Calculated properties

single indium adatom at the B-type step edge, with its triangular microfacet, on rhodium (111) / transition-state theory on r²SCAN+rVV10 with PBEsol's prefactor (remark: this method missed its lab check on barriers; the slab's magnetism may be an artefact) / rate per path of descending the step by a hop (25 °C): 440000 s⁻¹ / rate per path of descending the step by a hop (100 °C): 8.5e+06 s⁻¹ / rate per path of descending the step by a hop (250 °C): 2.5e+08 s⁻¹ / rate per path of descending the step by a hop (400 °C): 1.6e+09 s⁻¹
single Cr adatom at an A step (with a square microfacet) of Ru(0001) / transition-state theory on r²SCAN+rVV10 with PBEsol's prefactor (remark: this method missed its lab check on barriers; the program warned about an electronic state; functionals disagree on its spin; the slab's magnetism may be an artefact) / rate per path of descending the step by a hop (25 °C): 190000 s⁻¹ / rate per path of descending the step by a hop (100 °C): 6.7e+06 s⁻¹ / rate per path of descending the step by a hop (250 °C): 3.9e+08 s⁻¹ / rate per path of descending the step by a hop (400 °C): 3.8e+09 s⁻¹
single Hf adatom at an A step (with a square microfacet) of Pt(111) / transition-state theory on PBEsol (remark: the same calculation in r2SCAN+rVV10 missed its lab check on barriers; the adatom is metastable, as it's lower once it enters or rearranges the surface) / rate per path of descending the step by a hop (25 °C): 4.5e-07 s⁻¹ / rate per path of descending the step by a hop (100 °C): 0.0025 s⁻¹ / rate per path of descending the step by a hop (250 °C): 48 s⁻¹ / rate per path of descending the step by a hop (400 °C): 11000 s⁻¹